Calculated properties

1. a-InGaZnO4 (low density, 4.75 g/cc), Ga atom (neighbours O at 1.83, 1.83, 1.84 and 1.86 Å; nearest metal In at 2.98 Å; 3.48 Å from the defect) at interstitial H (charge 0; as H on metal; nearest metals Zn at 1.6 Å, Ga at 3.5 Å, Ga at 4.1 Å, Ga at 4.2 Å and In at 4.4 Å): r2SCAN meta-GGA (remark: a learned potential made the glass; this form is never the stable one in HSE06) s-channel spin population in the atom's projector augmented-wave sphere -0.002 electrons, p-orbital spin population in the atom's PAW sphere -0.002 electrons, d-projected spin population within the atomic PAW sphere 0.003 electrons